First-principles data

At the r2SCAN level, Al1 In1 O3 (R3c, rhombohedral) shows a volume of 10.2 Å³ per atom.